Calculated properties

| Crystal | Space group | Method | Result |
|---|---|---|---|
| Sr$_{3}$Cr$_{2}$HfO$_{9}$ | C2, no. 5 | r2SCAN+U and HSE06 | C$_{11}$ 332 GPa; C$_{12}$ 104 GPa; C$_{13}$ 109 GPa; C$_{22}$ 318 GPa; C$_{23}$ 105 GPa; C$_{33}$ 316 GPa |
| CaScAlSiO6 | C2 | r²SCAN | largest ω$_{LO}$ among the polar modes 1048 cm-1 |